Computed values

According to r²SCAN, GaN, layered hexagonal, buckling suppressed by constraint, cation-site dopants Be (16.7%) and Ti (16.7%) (stress-free, one quasi-random Ga32Be8Ti8N48 cell) (remark: not checked against measurements) has a lattice constant a of 3.252 Å and a lattice constant c of 4.683 Å.